α-GeTe [R3m], Hf on Ge's site by DD-RSH-CAM + a hydrogenic model with r2SCAN's band mass (remark: spin-orbit coupling matters here, and is left out; less sure for a partly filled d or f shell; this method missed its lab check) => double donor level (+2/+1) above Ev 0.55 eV, double donor level (+2/+1) below Ec 0.00 eV, donor level (+1/0) above Ev 0.55 eV, donor level (+1/0) below Ec 0.00 eV
Mo adatom on a freestanding 2H-MoSe2 monolayer by r2SCAN+rVV10 + SOC (remark: the same atoms are lower as another defect; such values missed their lab check) => donor level (+1/0) above Ev 0.72 eV, donor level (+1/0) below Ec 0.74 eV, vacuum-referenced (+1/0) charge transition level -4.76 eV, acceptor level (0/−1) above Ev 1.27 eV, acceptor level (0/−1) below Ec 0.19 eV, vacuum-referenced (0/-1) charge transition level -4.21 eV